Computed values

compound; system; theory; remark; adsorption energy prior to reaction, negative for binding [eV]; reaction energy after desorption of the gaseous product, relative to the separated reactants [eV]; energy of the adsorbed products relative to the separated reactants, before desorption [eV]; E_des (product) [eV]
dimerized Si(100)-(2×1), θ(H) = 1 ML, one H on every dimer atom; reaction Si-H* + Si(nPr)Cl3 → Si-Si(nPr)Cl2* + HCl (ligand exchange on a hydrogen-ended surface), 1.18 nm² surface cell; ωB97M-V//r2SCAN+rVV10 with a CCSD(T) cluster correction; not checked against measurements; -0.46; 0.36; 0.15; 0.21